DFT results

With PBEsol, we obtain for cubic Fe₂NbSn in Fm-3m a calculated density of 9.50 g cm⁻³ and a DOS at EF of 0.38 per eV per atom.

Calculations on tetragonal Li₂CdSiTe₄ in I-42m with r²SCAN+rVV10 yield a calculated density of 4.61 g cm⁻³, a formation energy with respect to competing phases of 10 meV per atom and a crystal binding energy relative to isolated atoms of 3.03 eV/atom.

Calculations on tetragonal Mo₂CoB₂ in P4/mbm with r²SCAN yield a calculated density of 8.78 g cm⁻³, a formation energy with respect to competing phases of 78 meV per atom, a crystal binding energy relative to isolated atoms of 6.06 eV/atom and a DOS at EF of 0.52 per eV per atom.

With r²SCAN, we obtain for hexagonal ZrNb₂N₂ in P6₃/mmc a heat of formation of -1.29 eV/atom.

Calculations on triclinic LaFe₄Al₈ in P1 (double counting: fixed, kelvin: 600) with PBEsol+DMFT at 600 K with a fixed double counting, paramagnetic yield an instantaneous local moment (DFT+DMFT) of 2.45 Bohr magnetons.

With r²SCAN, we obtain for Fe5Co3 in P4/mbm an average volume per atom of 11.4 Å³ per atom.

Calculations on rhombohedral CrVO₃ in R-3 (double counting: following, bands: r2scan, kelvin: 600) with r²SCAN+DMFT at 600 K, paramagnetic yield a largest long-time local moment (z component, paramagnetic DMFT) of 2.87 Bohr magnetons and a largest equal-time local moment along one axis in DMFT of 3.01 Bohr magnetons.

With r²SCAN, we obtain for triclinic Ra₂BaIrO₆ in P-1 (remark: the magnetic order is undecided) a largest local moment of 1.21 Bohr magnetons, a μ_0M_s of 0.04 T and an E(lowest non-FM order) − E(FM) of -29 meV per magnetic atom.

Calculations on monoclinic Sr₂Y₂O₅ in P2₁/m with r²SCAN yield a heat of formation of -3.44 eV/atom.

With r²SCAN, we obtain for an orthorhombic LuTcN₃(1 1 1) slab in Pnma (remark: perhaps lowered by a distortion) a surface energy σ of 0.98 J m-2.

Calculations on triclinic Ga₅BiP₄ in P1 with r²SCAN+rVV10 yield an average volume per atom of 21.1 Å³ per atom.

With r²SCAN, we obtain for Rb2GeF6 in P4/mmm a high-frequency dielectric constant ε∞ (r2SCAN) of 2.15.